Within PET-OMat-S (machine-learned potential), Ta2Ru2RhCo3 (C2/m) is found to have a volume of 14 Å³ per atom.
Within PBEsol, orthorhombic PdPtZnZr (Imm2) (same cell size and shape as ZrPtNiZn) (remark: without LO-TO splitting) is found to have a highest zone-center phonon of 217 cm⁻¹.
Within PBEsol, tetragonal IrLaSc (P4/nmm) is found to have a lowest optical phonon at the zone centre (negative if imaginary) of 38.56 cm⁻¹.
Within HISS, tetragonal CsH4K3 (I4/mmm) (+2.4% biaxial strain parallel to (001), zero out-of-plane strain) is found to have a calculated smallest direct gap of 4.001 eV.
tetragonal PbSe5Sr4 (I4/m) was studied in SOGGA11, where its volume equals 31 Å³ per atom.
Within PBEsol, orthorhombic CsCuSe (Cmcm) is found to have a volume of 40 Å³ per atom.
Cd3Hg3Se2Te4 (Cm) was studied in r²SCAN, where its calculated band gap equals 0.2 eV.
Within PBEsol, Mo2ZrCN2 (I4/mmm) is found to have a volume of 11 Å³ per atom.